{"compound": "molybdenum disilicide (MoSi2)", "space_group": "I4/mmm", "system": "unsupported Ø 0.82 nm nanowire with [110] axial orientation, made, Mo6Si12 per period, 18 atoms in total", "method": "r2SCAN meta-GGA", "remark": "magnetic here, unlike the bulk, perhaps spuriously", "mean change in bond length on relaxing from the ideal cut [%]": -1.9, "largest distance between nuclei across the wire [Å]": 7.8}
{"compound": "copper (Cu)", "space_group": "Fm-3m", "system": "unsupported Ø 1.35 nm nanowire with [100] axial orientation, made, 45 atoms per period", "method": "r2SCAN meta-GGA", "mean change in bond length on relaxing from the ideal cut [%]": -0.9, "largest distance between nuclei across the wire [Å]": 12.6}